hcp palladium (P6₃/mmc), (101̄0)-oriented surface, 7.1 Å film by LDA (remark: doubtful: the cells may differ in a second way, such as a distortion that only some of them made, so their differences needn't come from the stated change) → density of states within about 0.2 eV of the Fermi level 1.972 states/eV per atom
LuS₂Sc (P4/mmm) by r2SCAN → volume 18.6 Å³/atom
BiSb₃Se₂Te₄ (Pm) by PBE+D3(BJ) → volume 30.3 Å³/atom
MgCd3O4 (Pm-3m) by PET-OMat-S (machine-learned potential) (remark: doubtful: the cell and its end members may not have kept one structure) → energy of mixing from MgO and CdO in the Fm-3m structure 90.91 meV/atom
Co₃Fe₂Ni₃ (P4mm) by PBEsol → lattice constant a 3.487 Å, lattice constant c 6.958 Å
CdSSeZn (P3m1), Sb-for-Se substitution (Sb(Se)) (next to 1 Cd and 3 Zn), 1 in 8 by LDA → substitution energy 2.15 eV
rocksalt magnesium oxide, (110)-oriented surface, 10.5 Å film by HSE06@PBE → ionization energy 6.00 eV; vs experiment: MgO (Fm-3m): ionisation energy = 6.7 eV (MIES)
rhombohedral bismuth (R3̄m), (0001)-oriented surface, 11.6 Å film by LDA → density of states within about 0.2 eV of the Fermi level 0.131 states/eV per atom